Computed values

Within r2SCAN meta-GGA, CoMnO2(BO3) (P2_1/c, monoclinic) is found to have a volume of 8.3 Å³ per atom. Within r2SCAN+U, Cu3MgCo8O16 (C222) is found to have a bulk modulus of 208 GPa. Within r2SCAN+rVV10, GaHF4 (P-1, triclinic) is found to have a volume of 10.1 Å³ per atom. GeRuO3 (P2_1/c, monoclinic) was studied in r2SCAN meta-GGA, where its net moment equals 0.00 μB per atom.